crystal  space group  case  functional  remark  surface energy referenced to the bulk and molecular H₂ [J m-2]
trigonal ordered Ge₀.₇₅Sn₀.₂₅(112̄0) surface  P3m1  6.2 Å film, hydrogen-capped  DFT (r2SCAN)  -  0.321
orthorhombic SnSi₂Ge₃(010) surface  Imm2  18.2 Å film, hydrogen-capped  DFT (r2SCAN)  -  0.242
zincblende Si₀.₅Ge₀.₅(110) surface  F4̄3m  9.9 Å film, hydrogen-capped  MACE-MPA-0 (machine-learned potential)  -  0.153
rhombohedral ordered Sn₀.₅Ge₀.₂₅Si₀.₂₅(112̄0) surface  R3m  8.6 Å film, hydrogen-capped  RPBE  doubtful: it includes the strain energy of another functional's geometry  0.339
alpha-Sn  Fd-3m  (311) surface, 11.8 Å film, hydrogen-capped  DFT (PBEsol)  -  0.580
3C-carborundum(110) surface  F4̄3m  9.2 Å film, hydrogen-capped  DFT (PBE)  -  -0.111
diamond cubic elemental silicon(110) surface  -  3.8 Å film, hydrogen-capped  SevenNet-0 (machine-learned potential)  -  -0.042
SnGe  F-43m  (110) surface, 11.0 Å film, hydrogen-capped  MACE-MPA-0 (machine-learned potential)  -  0.376
4H diamond (carbon)  -  (0001)-oriented surface, 12.4 Å film, hydrogen-capped  DFT (r2SCAN)  -  -1.012
Ge3Si  C2/m  (100) surface, 6.5 Å film, hydrogen-capped  DFT (PBEsol)  -  0.304
trigonal ordered Si₀.₅Ge₀.₂₅Sn₀.₂₅(112̄0) surface  P3m1  8.2 Å film, hydrogen-capped  DFT (PBE)  -  0.198
hexagonal-diamond germanium(0001) surface  -  16.8 Å film, hydrogen-capped  rSCAN  doubtful: it includes the strain energy of another functional's geometry  0.259
orthorhombic Ge₂Si(100) surface  Pmn2₁  7.8 Å film, hydrogen-capped  PET-OMAD-S+D3(BJ) (machine-learned potential)  -  0.473
orthorhombic SnSi₅(010) surface  Imm2  5.9 Å film, hydrogen-capped  DFT (r2SCAN)  -  0.143
trigonal ordered Sn₀.₇₅Ge₀.₂₅(112̄0) surface  P3m1  9.1 Å film, hydrogen-capped  DFT-LDA  doubtful: it includes the strain energy of another functional's geometry  0.366
orthorhombic ordered Ge₀.₂₅Si₀.₇₅(100) surface  Fmm2  11.7 Å film, hydrogen-capped  DFT (PBEsol)  -  0.245